Calculated properties

Crystal	System	Functional	Remark	Result
clean (101) facet of anatase-phase TiO2	ordered monolayer of the carboxylic acid C7HF5O2 (R-COOH → RCOO* + H*, R = pentafluorophenyl, H* on a surface anion)	optB88-vdW on rev-vdW-DF2 geometries	not checked against measurements; a small difference, which magnifies errors	reaction energy per added molecule (on going from 2.07 to 2.58 per nm², negative if favourable) -2.6 eV; reaction energy per added molecule (on going from 2.58 to 3.45 per nm², negative if favourable) -2.0 eV
unfunctionalized TiC(100)	ordered monolayer of the carboxylic acid C13H26O2 (R-COOH → RCOO* + ½ H2, R = dodecyl)	optB88-vdW on rev-vdW-DF2 geometries	not checked against measurements; a small difference, which magnifies errors	reaction energy per added molecule (on going from 3.57 to 4.29 per nm², negative if favourable) -2.7 eV; reaction energy per added molecule (on going from 4.29 to 5.36 per nm², negative if favourable) -2.1 eV